Computed values

fluorite-type CoSi2 (Fm-3m), (111) surface, 9.3 Å film
functional: rVV10
DOS within ~0.2 eV of E_F: 0.712 states/eV per atom

La₃Pb₇(100) (Cmmm), film thickness 7.1 Å
functional: DFT-PBE
remark: doubtful
DOS within ~0.2 eV of E_F: 0.692 states/eV per atom

TaNbC₂(11-20) (R-3m), film thickness 7.9 Å
functional: WC
DOS within ~0.2 eV of E_F: 0.477 states/eV per atom

trigonal BaSi₂(11-20) (P-3m1), film thickness 10.2 Å
functional: DFT (LDA)
DOS within ~0.2 eV of E_F: 0.334 states/eV per atom